We ran DFT-LDA on the Pd$_{5}$Te (100) surface (space group Cmmm) (8.1 Å film) and found that its work function φ is 5.05 eV.